Computed values

| Crystal | Symmetry | System | Theory | Remark | Result |
|---|---|---|---|---|---|
| W4SeS7 | Cm | -3% biaxial strain in the (100) plane, other dimensions held | r2SCAN+D3(BJ) | - | nearest-neighbor distance averaged over all atoms 2.394 angstrom; min. Se–1NN distance 2.505 angstrom; longest Se bond length in the first coordination shell 2.507 angstrom |
| PbHg3Se2Te2 | Cm | - | PW91 | - | electron effective mass m* 0.14 m0 |
| Fe3CoPtNi | P4mm, #99 | +1% biaxial strain in the (001) plane | DFT (PBEsol) | - | a 2.667 angstrom; unit-cell edge length c 9.985 angstrom; density ρ 11.23 g/cc; nearest-neighbor distance averaged over all atoms 2.473 angstrom; min. Ni–1NN distance 2.461 angstrom; longest Ni bond length in the first coordination shell 2.667 angstrom |
| LiAg3 | P63/mmc, #194 | +1% biaxial strain in the (0001) plane | DFT (PBE) | - | average volume per atom 17.4 Å3/atom |
| Mo6AgS8 Chevrel phase | - | +1.5% uniaxial strain along [1-100], other dimensions held | DFT (PBE) | doubtful | density of states N(E) averaged over approximately EF ± 0.4 eV 0.554 states/eV per atom |
| Pb3ZrTi2O9 | Pmm2, #25 | - | SCAN | doubtful: it includes the strain energy of another functional's geometry | heat of formation -2.66 eV/atom |
| FeBN2 | P-6m2 | - | rVV10 | - | lowest q = 0 optical phonon frequency ν_opt (minus sign if imaginary) -428.9 cm^-1 |
| SrLi4CTe | R3m | - | rSCAN | - | calculated minimum direct band gap 0.642 eV |
| B32 LiCd | - | - | DFT (PBEsol) | - | heat of formation -0.26 eV/atom |
| HfMoB4 | Pmmm, #47 | - | MACE-MPA-0 (machine-learned potential) | without LO-TO splitting | highest phonon wavenumber at q = 0 (without LO–TO splitting) 820 cm^-1 |
| La2SSe2 | - | 2D slab | DFT (PBE) | - | nearest-neighbor distance averaged over all atoms 2.936 angstrom; thickness between the outermost atoms 6.346 angstrom; a 4.416 angstrom; ⟨d⟩ from the La site to its 6 NNs 3.010 angstrom |
| In3AlN4 | C2/m, #12 | - | DFT (PBEsol) | - | average volume per atom 11.6 Å3/atom |
| OsGa3 | P42/mnm, #136 | - | r2SCANh | - | calculated band gap 1.35 eV |
| cubic MoC | - | - | r2SCAN meta-GGA | without LO-TO splitting | highest phonon wavenumber at q = 0 (without LO–TO splitting) 352 cm^-1 |
| KLiHI | P4mm, #99 | +3% biaxial strain in the (100) plane, other dimensions held | DFT (PBE) | - | elastic strain energy 5.095 meV per atom; ⟨σ∥⟩ (tension positive) 0.959 GPa |
| Na3V6N11 | P4bm | - | SevenNet-l3i5+D3(BJ) (machine-learned potential) | - | average volume per atom 13.4 Å3/atom |
| In2PSb | Pmn21, #31 | on the lattice of In2AsSb | DFT (PBE) | - | nearest-neighbor distance averaged over all atoms 2.693 angstrom; ⟨d⟩ from the P site to its 4 NNs 2.670 angstrom |
| RuNiPt2 | P4/mmm, #123 | on the lattice of RuNiCu2 | DFT-LDA | - | density of states N(E) averaged over approximately EF ± 0.2 eV 1.188 states/eV per atom; average electron speed at the Fermi level 3.687 10⁵ m/s; maximum site-projected spin moment 0.000 Bohr magnetons |
| zincite (ZnO) | - | -1.5% uniaxial strain along [0001] | DFT-LDA | - | elastic strain energy 1.099 meV per atom; uniaxial normal stress (compression negative) -1.938 GPa |
| KZn4BiO3 | P-6m2, #187 | - | MACE-MPA-0 (machine-learned potential) | - | average volume per atom 19.3 Å3/atom |
| Cd4SeTe3 | P3m1 | +2% biaxial strain in the (0001) plane, other dimensions held | bond-order (force field) | - | elastic strain energy 7.323 meV per atom; ⟨σ∥⟩ (tension positive) 1.734 GPa |
| Pb2TiHfO6 | Pmm2, #25 | - | DFT (PBE) | doubtful | hole eff. mass (directional harmonic avg.) 0.492 m0 |
| Rb2Cs2PI | R-3m, #166 | - | DFT (PBE) | - | bulk modulus B 7 GPa |
| Ba3ZrSn2O9 | P4/mmm, #123 | - | SevenNet-0 (machine-learned potential) | - | average volume per atom 14.9 Å3/atom |